Calculated properties

[r²SCAN+rVV10] C10H6F4O4 (P21/c): mean Bader charge on carbon atoms = 0.69 e, mean Bader charge on hydrogen atoms = 0.08 e, mean Bader charge on oxygen atoms = -1.17 e, mean Bader charge on fluorine atoms = -0.67 e